{"compound": "AgNa₂I₃", "space_group": "Immm, #71", "method": "LDA", "electron band mass [m₀]": 0.23}